PET-OMAD-S (machine-learned potential) gives the (010) face of BiSb3SeTe5 [Cm, No. 8] (4.3-Å-thick slab) a surface energy of 0.25 J/m².